Simulation summary

TlIn2(OH)F8·H2O (P21/m)
functional: HSE06+D3
formation energy: -1.97 eV/atom

GaN (Pm-3n)
functional: HSE
magnetic moment: 0.00 μB/atom

Be2SnSiAs4 (Pc)
functional: r²SCAN
density: 4.68 g/cm³
cohesive energy: 3.61 eV/atom

YThSi2 (P21/m)
functional: r²SCAN
shear modulus: 56 GPa
Young's modulus: 142 GPa

ZrSi2O6 (C2/c)
functional: r²SCAN
volume: 12.8 Å³/atom

RbSrGa(PO4)2 (C222)
functional: r²SCAN
formation energy: -2.55 eV/atom

Ba2MgH6 (Fm-3m)
functional: HSE
calculated least direct gap: 3.38 eV
calculated band gap with spin-orbit coupling: 3.38 eV

(1 0 3)-oriented SrPd2As2 surface (P4/nmm)
functional: r²SCAN
surface energy: 0.75 J/m2

KMo2(PO4)3 (P212121)
functional: r2SCAN+U
energy of a vacancy of O in a face: 2.88 eV

titanium dioxide (C2/m)
functional: r²SCAN
bulk modulus: 173 GPa
expt.: TiO2 (phase not stated): bulk modulus 215 GPa

BaSrW2O8 (I-4)
functional: r²SCAN
density: 6.33 g/cm³
energy above competing phases: 10 meV/atom
cohesive energy: 6.41 eV/atom

MnNi (P21/m)
functional: r²SCAN
shear modulus: 74 GPa
Young's modulus: 191 GPa

CdZnSn2O6 (P-1)
functional: r²SCAN
density: 6.75 g/cm³
cohesive energy: 4.29 eV/atom

HgCd3In8Se16 (P-42m), neutral indium vacancy defect (VIn)
functional: r2SCAN+rVV10
change of the net moment by a vacancy: 1 μB

(1 1 0)-oriented thallium metavanadate surface (Pbcm)
functional: r²SCAN
surface energy: 0.27 J/m2

Y2Bi12RuO21(TeO3) (R3)
functional: r²SCAN
density: 8.07 g/cm³
energy above competing phases: 97 meV/atom
cohesive energy: 4.31 eV/atom

(0 1 0)-oriented KNa2AuO2 surface (Ibam)
functional: r²SCAN
surface energy: 0.56 J/m2

orthorhombic NdNiO3
functional: r²SCAN
formation energy: -2.46 eV/atom

BaZrTeO6 (P312)
functional: r²SCAN
density: 5.15 g/cm³
energy above competing phases: 13 meV/atom
cohesive energy: 5.53 eV/atom

BeZr4Ta2Br12 (P-1)
functional: r2SCAN+rVV10
bulk modulus: 30 GPa

BeMoN2 (P63mc), interstitial hydrogen atom (H_i)
functional: r²SCAN
volume that one added H atom takes up: 3.1 Å³
change of the cell's net moment with one H atom added: 0.00 μB

Mg35Mn4GeO40 (C2/m)
functional: r2SCAN+U
electron mass in the lightest direction: 19.55 mₑ
electrons' distance to the next band at their edge: 0.08 eV
electrons' least distance to the next band, among the states near their edge: 0.00 eV
distance from the electrons' edge to the other spin's: 0.00 eV
hole mass in the lightest direction: 30.59 mₑ
holes' distance to the next band at their edge: 0.02 eV

Ca4Cd5O8(OH)F (P-3m1)
functional: HSE06+D3
magnetic moment: 0.00 μB/atom

Co2NiSn3 (Cmmm)
functional: r²SCAN
density: 8.66 g/cm³
energy above competing phases: 36 meV/atom
cohesive energy: 4.02 eV/atom
states at Fermi level: 0.31 per eV per atom

Ni2TiGe (Fm-3m)
functional: r²SCAN
density: 7.99 g/cm³
energy above competing phases: 93 meV/atom
cohesive energy: 4.95 eV/atom
states at Fermi level: 0.53 per eV per atom

BaLaRhTiO6 (P21/m)
functional: r²SCAN
density: 6.95 g/cm³
energy above competing phases: -5 meV/atom
cohesive energy: 6.20 eV/atom

SnV11S16 (P2/m)
functional: r²SCAN
largest atomic moment: 1.85 μB
magnetisation: 0.00 T
lead of parallel spins over the best other order: -86 meV per magnetic atom

BaTa2O6 (P-31m)
functional: derived from the study of a defect (r2SCAN, against HSE06's band edges), and from the study of self-trapping (r2SCAN, with the carrier's self-interaction removed)
cost of replacing a hole by a proton: -1.55 eV

B2AsP (Pna21)
functional: HSE
calculated least direct gap: 1.82 eV

(0001)-oriented Hf6Tl3C4 surface (P-6m2)
functional: r²SCAN
work function: 4.37 eV

Sc2NiGe6 (Cmce), (110) surface, no spin
functional: r2SCAN+rVV10
surface energy: 1.40 J/m2

RbLa5O5Te3 (P4/nmm)
functional: r²SCAN
formation energy: -3.04 eV/atom